Simulation summary

With transition-state theory on optB88-vdW//r2SCAN+rVV10, we obtain for the reaction [C4H3N]H* + Hf(NMe2)4 → [C4H3N]Hf(NMe2)3* + HNMe2 (Hf(NMe2)4 = tetrakis(dimethylamido)hafnium) at a full inhibitor layer of pyrrole (bound by pyrrole → C4H4N* + ½ H2; 4.7 per nm²), less one molecule per cell, on clean (110) facet of W (1.48 nm² periodic slab, gas held at 10 Pa) (remark: not checked against measurements; with estimated vibrations) a log10 of net reaction events per site per second at 150 °C, disregarding competing reactions of 3.9, a log10 of net reaction events per site per second at 250 °C, disregarding competing reactions of 2.2 and a log10 of net reaction events per site per second at 350 °C, disregarding competing reactions of 0.8.
With transition-state theory on optB88-vdW//r2SCAN+rVV10, we obtain for the reaction MoO2Cl2 → MoO2Cl* + Cl* at a full inhibitor layer of hexanethiol (bound by HexSH → C6H13* + S* + ½ H2; 2.6 per nm²), less one molecule per cell, on bare Mo(110) (1.54 nm² cell, gas at 10 Pa) (remark: not checked against measurements; an upper limit; with estimated vibrations) a log10 of net reaction events per site per second at 250 °C, disregarding competing reactions of 4.2, a log10 of net reaction events per site per second at 400 °C, disregarding competing reactions of 4.2 and a log10 of net reaction events per site per second at 550 °C, disregarding competing reactions of 4.1.
With transition-state theory on optB88-vdW//r2SCAN+rVV10, we obtain for the reaction N-H* + butanal → N-(butanal·H)* on β-phase Si3N4(0001) covered by 6.0 OH and 6.0 NH per nm² (1.50 nm² periodic slab, gas held at 10 Pa) (remark: r2SCAN+rVV10 missed its lab check on sticking probabilities; a lower path may exist; the product can fall back, so it assumes a further step that takes 1 s; the slab has a lower form; with estimated vibrations) a log10 of net reaction events per site per second at 150 °C, disregarding competing reactions of -26.2, a log10 of net reaction events per site per second at 250 °C, disregarding competing reactions of -24.0, a log10 of net reaction events per site per second at 350 °C, disregarding competing reactions of -22.5 and a log10 of net reaction events per site per second at 450 °C, disregarding competing reactions of -21.4.
With transition-state theory on ωB97M-V//r2SCAN+rVV10, we obtain for the reaction acetone → C3H6O* (in which the surface's O-Si bond parts) on amorphous SiO2 with 4.1×10¹⁴ OH/cm² (1.45 nm² periodic slab, gas held at 10 Pa) (remark: r2SCAN+rVV10 missed its lab check on sticking probabilities; one patch of a glass that a learned potential made; the slab has a lower form; with estimated vibrations) a log10 of net reaction events per site per second at 150 °C, disregarding competing reactions of -13.8, a log10 of net reaction events per site per second at 250 °C, disregarding competing reactions of -11.5, a log10 of net reaction events per site per second at 350 °C, disregarding competing reactions of -10.0 and a log10 of net reaction events per site per second at 450 °C, disregarding competing reactions of -8.8.
Calculations on the reaction O-H* + HfCl4 → O-HfCl3* + HCl at a full inhibitor layer of aniline (bound by aniline + OH* → C6H6N* + H2O; 4.5 per nm²) on amorphous Al2O3 with 7.2×10¹⁴ OH/cm² (1.11 nm² periodic slab, gas held at 10 Pa) with transition-state theory on optB88-vdW//r2SCAN+rVV10 (remark: not checked against measurements; from a constrained structure, not a true saddle; one patch of a glass that a learned potential made; other bonds change too; the final products' energy is unknown; the slab has a lower form; with estimated vibrations) yield a log10 of net reaction events per site per second at 150 °C, disregarding competing reactions of -56.2, a log10 of net reaction events per site per second at 250 °C, disregarding competing reactions of -45.5 and a log10 of net reaction events per site per second at 350 °C, disregarding competing reactions of -38.2.
Calculations on the reaction Ru(tmm)(CO)3 → Ru(tmm)(CO)2* + CO* (Ru(tmm)(CO)3 = tricarbonyl(trimethylenemethane)ruthenium) at a full inhibitor layer of butylphosphonic acid (bound by BuPO3H2 → PC4H10O3* + ½ H2; 5.6 per nm²) on pristine TiN(100) (1.78 nm² periodic slab, gas held at 10 Pa) with transition-state theory on rev-vdW-DF2//r2SCAN+rVV10 (remark: not checked against measurements; a surface atom is drawn up, over an unknown barrier; from a constrained structure, not a true saddle; its electronic state is in doubt; the final products' energy is unknown; with estimated vibrations) yield a log10 of net reaction events per site per second at 150 °C, disregarding competing reactions of -129.0, a log10 of net reaction events per site per second at 250 °C, disregarding competing reactions of -104.8 and a log10 of net reaction events per site per second at 350 °C, disregarding competing reactions of -88.3.
Calculations on the reaction HfCp(NMe2)3 → Hf(C5H5)(NMe2)2* + NMe2* (HfCp(NMe2)3 = (cyclopentadienyl)tris(dimethylamido)hafnium) at a full inhibitor layer of aniline (bound by aniline → C6H6N* + ½ H2; 1.9 per nm²) on clean (0001) facet of Ru (1.57 nm² periodic slab, gas held at 10 Pa) with transition-state theory on optB88-vdW//r2SCAN+rVV10 (remark: not checked against measurements; an unconfirmed saddle; with estimated vibrations) yield a log10 of net reaction events per site per second at 150 °C, disregarding competing reactions of -20.9, a log10 of net reaction events per site per second at 250 °C, disregarding competing reactions of -18.2 and a log10 of net reaction events per site per second at 350 °C, disregarding competing reactions of -16.4.
With transition-state theory on optB88-vdW//r2SCAN+rVV10, we obtain for the reaction [C4H9O3P]H* + HfCl4 → [C4H9O3P]HfCl3* + HCl at a full inhibitor layer of butylphosphonic acid (bound by BuPO3H2 + H* → PC4H10O3* + H2; 5.1 per nm²) on Si(100)-(2×1), with one H on each dimer atom (1.18 nm² cell, gas at 10 Pa) (remark: not checked against measurements; a chelated product may be lower; from a constrained structure, not a true saddle; the products lie above the transition state; with estimated vibrations) a log10 of net reaction events per site per second at 150 °C, disregarding competing reactions of -19.9, a log10 of net reaction events per site per second at 250 °C, disregarding competing reactions of -15.7 and a log10 of net reaction events per site per second at 350 °C, disregarding competing reactions of -12.9.